{"formula": "cubic Li2O", "sg": "Pn-3m, no. 224", "xc": "DFT (r2SCAN)", "lowest optical phonon frequency at Γ (imaginary shown as negative) [cm⁻¹]": -94.29}